formula  symmetry  system  functional  result
orthorhombic Si₃Ge₂Sn  Imm2  (100) facet, 8.0 Å thick hydrogen-passivated film  r²SCAN  ionisation energy 4.56 eV
Ti3CN2  C2/c  (010) surface, 13.5 Å film  MACE-MPA-0 (machine-learned potential)  E_surf 3.14 J m⁻²
CuZnO2  P3m1  -  r2SCAN+D3(BJ)-ATM  density of states within about 0.4 eV of the Fermi energy 0.682 states/eV per atom
trigonal In₅GaSe₅S  P3m1  -  PBE+D3(BJ)  lattice parameter along the a axis 3.958 Å; c-axis length 24.52 Å